DFT results

According to PBEsol, an yttrium atom occupying a lanthanum lattice site (YLa) in T′-phase lanthanum copper oxide (1 out of 10) has a density of states within about 0.4 eV of the Fermi level of 0.240 states/eV per atom. At the AM05 level, an indium atom occupying a palladium lattice site (InPd) (next to 3 Al and 8 Mg) in Mg4Pd2GaAl (space group P-6m2) (1 out of 8) (remark: doubtful) shows a density of states within about 0.4 eV of the Fermi level of 0.254 states/eV per atom. At the PBEsol level, a tantalum atom occupying a titanium lattice site (TaTi) in ScTiSi (space group P4/nmm) (1 out of 8) shows a density of states within about 0.4 eV of the Fermi level of 0.882 states/eV per atom. According to LDA, the (0 1 0) surface of Mg2Rh3In (space group Cmmm) (13.2 Å thick film) has a density of states within about 0.2 eV of the Fermi level of 0.544 states/eV per atom.